- Nb2SSe3 (P3m1): GGA-PBE N(E) within ~0.2 eV of EF 0.908 states/eV per atom
- La4MgOS6 (P63mc), on the lattice of La4MnOS6: HSEsol theoretical energy band gap 3.77 eV
- MoSe4W (P-6m2), +2.4% (0001) biaxial strain: GFN1-xTB (tight binding) lowest zone-center optical phonon frequency (negative if imaginary) 17.43 cm-1
- Pb2Te3Zn (I4/mmm): GGA-PBE unit cell dimension a 4.559 Å, c-axis lattice parameter 18.59 Å, volumetric mass density 7.418 g/cc, mean nearest-neighbour distance 2.919 Å